AlGaO3 (Cmc2_1) by MACE-MPA-0+D3(BJ) (machine-learned potential) → E_f -2.57 eV atom⁻¹
Mg3S4Ta (Cmmm) by GGA-PBEsol → E_f -1.10 eV atom⁻¹
Zn3CuSe4 (P-43m) by HSE06 hybrid DFT (remark: doubtful: it includes the strain energy of another functional's geometry) → E_f -0.62 eV atom⁻¹
AgKPbSe2 (P2/c) by BEEF-vdW (remark: doubtful: it includes the strain energy of another functional's geometry) → E_f -0.59 eV atom⁻¹